Computed values

At the MACE-MPA-0 (machine-learned potential) level, the neutral point defect O_i in Br4RbSTa (C2, monoclinic) (28-atom supercell, referenced to the pure elements) (remark: doubtful: it includes the strain energy of another functional's geometry) shows a formation energy E_f of -1.15 eV.
At the WC level, a (110)-oriented surface of B2 GaRh (slab thickness = 8.5 Å) shows a work function Φ of 4.80 eV.
At the WC level, a (010)-oriented surface of CuInSTe (Cc, monoclinic) (slab thickness = 4.1 Å) shows a conduction band minimum below the vacuum level of 3.63 eV.
At the PET-OMat-S (machine-learned potential) level, C3W2Zr2 (R-3m, rhombohedral) (remark: without LO-TO splitting) shows an ω_max(Γ) of 654 cm^-1.
According to MS-B86bl, the point defect Sb_Ge in BeGeHgSe4 (I-4, tetragonal) (1/5 substitution) (remark: doubtful: it includes the strain energy of another functional's geometry) has an energy of substitution of 1.15 eV.
According to r2SCAN+rVV10, Mo3Te8V (P-6m2, hexagonal) has a unit-cell edge length a of 3.557 Å and a c lattice constant of 28.25 Å.
According to DFT-PBEsol, a (001) surface slab of Ba2Ga2Pd (roughly 11 angstroms thick, using the ordered phase's crystallographic axes, outermost gallium atoms replaced by cadmium) has a mean nearest-neighbour (NN) spacing of 2.939 Å, a vertical distance between the top and bottom atoms of 8.146 Å and a nearest-neighbour distance from a substitution site to the rest of the slab of 2.929 Å.
At the DFT-PBEsol level, a (010)-oriented surface of Ni7Zn3 (C2/m, monoclinic) (slab thickness = 5.4 Å) shows a work function Φ of 4.94 eV.
According to hybrid DFT (HSE06), a neutral Sn interstitial in ZrTi6Sn4 (R-3m) (33-atom cell) has a N(E) within ~0.4 eV of EF of 0.639 states/eV per atom.
According to DFT-PBEsol, the neutral point defect V_O (3-fold site) in H3KO2 (P2_1/c, monoclinic) (24-atom supercell, referenced to the pure elements) has a formation energy E_f of 3.92 eV.
At the HISS+SOC level, the (100) surface of Zn5SSe2Te2 (I-4m2) (8.2 Å film) shows an IP of 5.92 eV.
According to hybrid DFT (HSE06), the point defect Ge_C (next to 1 Si, 2 Ti and 1 W) in C4SiTi2W (Pm, monoclinic) (1/16 substitution) has an energy of substitution of 2.24 eV.
At the hybrid DFT (HSE06) level, the neutral point defect Ga_i in GaIn5P2Sb4 (Pmm2, orthorhombic) (24-atom supercell, referenced to the pure elements) (remark: doubtful: it includes the strain energy of another functional's geometry) shows a formation energy E_f of 1.80 eV.
According to DFT-PBEsol, BaNiO3 (P63mc) has a ΔHf of -1.78 eV atom⁻¹.
At the DFT-PBEsol level, the neutral point defect Te_Mn (next to 6 Te and 1 Ti) in CrMn2Te6Ti (R3, rhombohedral) (30-atom supercell, referenced to the pure elements) shows a formation energy E_f of 1.89 eV.
At the r2SCAN+rVV10 level, the neutral point defect B_Ni in BMg2Ni3 (R-3m, rhombohedral) (24-atom supercell, referenced to the pure elements) (remark: doubtful: it includes the strain energy of another functional's geometry) shows a formation energy E_f of 0.94 eV.